formula  symmetry  method  result
rhombohedral Na2TaNbO6  No. 146  HSE06  calculated least direct gap 5.90 eV
monoclinic NaTiS4  No. 14  r²SCAN+rVV10  volume 20.7 Å³ per atom